GaAl3P4 (P-43m), Ta on Ga's site, an ordered alloy; HSE06; d<sub>NN</sub>(Ta–P) at q = +2 2.40 Å; off-center distance of the Ta dopant, charge state +2 0.02 Å; d<sub>NN</sub>(Ta–P) at q = +1 2.41 Å; off-center distance of the Ta dopant, charge state +1 0.01 Å; d<sub>NN</sub>(Ta–P) at q = 0 2.44 Å; off-center distance of the Ta dopant, charge state 0 0.01 Å